Computed values

## m-HfO2, chromium replacing hafnium, net spin 1 μB at charge +1 and 2 μB at charge 0
HISS results
remark: such values missed their lab check
emission width at 0 K (electron capture at charge +1): 0.58 eV